## silicon (Fd3̄m), periodically ordered alloy containing 1 Ge_Si per 8 Si lattice sites, cell formula Si₇Ge, SG P4̄3m, charge 0, tensile axis [111], other σij = 0
RPBE results
tensile Cauchy stress σ at a strain of 15%: 17.0 GPa
tensile Cauchy stress σ at a strain of 17.5%: 17.4 GPa
tensile Cauchy stress σ at a strain of 20%: 17.2 GPa
tensile Cauchy stress σ at a strain of 22.5%: 16.1 GPa